Computed values

Calculations on SiI3CH3 on Si-terminated tetragonal MoSi2(112) with rev-vdW-DF2 (remark: this method missed its lab check) yield an adsorption energy ΔE_ads (exothermic negative) of -0.78 eV and a ΔE_f [CH4(g)/SiH4(g)/HI(g)/H2(g) reference] of -2.74 eV.

Calculations on H2O adsorbed on β-Si3N4(0001) with 6.0 NH2 and 6.0 NH per nm² (coverage 0.67 per nm², intact) with r²SCAN+rVV10 (remark: not checked against measurements) yield an adsorbate binding energy E_b (more negative = stronger binding) of -0.57 eV.

With RPBE//rev-vdW-DF2, we obtain for Al(hfac)Cl2 adsorbed on Al-terminated θ-CuAl2(001) (hfac: hexafluoroacetylacetonate) (remark: the same calculation in rev-vdW-DF2 missed its lab check) an adsorption energy ΔE_ads (exothermic negative) of -0.77 eV and a formation energy (against Al(s), HCl(g), H2O(g), CH4(g), HF(g) and H2(g)) of 6.93 eV.

With RPBE-D3//r²SCAN+rVV10, we obtain for MgCp2 adsorbed on dried amorphous SiO2, with strained, exposed Si and 1.4 free OH per nm² (molecular adsorption, coverage 0.69 nm⁻²) (remark: the same calculation in r2SCAN+rVV10 missed its lab check; partly dissociated, with a bond stretched by over 18%; one small patch, and a learned potential made the glass; the surface is metastable, as it has a lower form; at best metastable, as a reacted form is lower in r2SCAN+rVV10) an adsorbate binding energy E_b (more negative = stronger binding) of -1.15 eV.

Calculations on SiF4 adsorbed on freestanding graphene (molecular adsorption, coverage 0.77 nm⁻²) with RPBE-D3//r²SCAN+rVV10 (remark: not checked against measurements) yield an adsorbate binding energy E_b (more negative = stronger binding) of -0.20 eV.

With ωB97M-V//r²SCAN+rVV10, we obtain for Si2H6 precursor or reactant on an unpassivated β-Ga2O3(010) surface (molecular adsorption, coverage 0.73 nm⁻²) (remark: not checked against measurements; the surface is metastable, as it has a lower form; at best metastable, as a reacted form is lower in r2SCAN+rVV10) an adsorbate binding energy E_b (more negative = stronger binding) of -1.05 eV.

Calculations on ZrCl4 adsorbed on Ge(100)-(2×1), with one OH and one H on each dimer, and every OH on the same side of the row (coverage 0.78 per nm², intact) with ωB97M-V//r²SCAN+rVV10 (remark: not checked against measurements; at best metastable, as a reacted form is lower in r2SCAN+rVV10) yield an adsorbate binding energy E_b (more negative = stronger binding) of -1.84 eV.

With RPBE//rev-vdW-DF2, we obtain for SiH(CH3)3 adsorbed on Ir(111) precovered with 11.6 F per nm² (1.03 nm² cell) (remark: the same calculation in rev-vdW-DF2 missed its lab check on clean surfaces; an adsorbed state may be short-lived) an adsorption energy ΔE_ads (exothermic negative) of -0.90 eV.

Calculations on atomic F adsorbed on AlN(10-10), with one NH2 on each top Al and one H on each top N (coverage 1.08 per nm²) with r²SCAN+rVV10 (remark: not checked against measurements) yield an adsorbate binding energy E_b (more negative = stronger binding) of -2.66 eV and an energy of adsorption from half an isolated F2 molecule of -1.80 eV.

With HSE06-D3//r²SCAN+rVV10, we obtain for HBr adsorbed on fluorinated bixbyite Y2O3(111) with 3.1 bridging F per nm² (molecular adsorption, coverage 0.52 nm⁻²) (remark: not checked against measurements; at best metastable, as a reacted form is lower in r2SCAN+rVV10) an adsorbate binding energy E_b (more negative = stronger binding) of -0.51 eV.

Calculations on (CH3)2NNH2 adsorbed on Cu(111) with RPBE//rev-vdW-DF2 (remark: the same calculation in rev-vdW-DF2 missed its lab check) yield an adsorption energy ΔE_ads (exothermic negative) of 0.20 eV and a ΔE_form with CH4, NH3 and H2 gases as the energy reference of 4.11 eV.

With r²SCAN+rVV10, we obtain for GeCl4 on an isolated monolayer of MoS2 (molecular adsorption, coverage 0.72 nm⁻²) (remark: not checked against measurements) an adsorbate binding energy E_b (more negative = stronger binding) of -0.39 eV.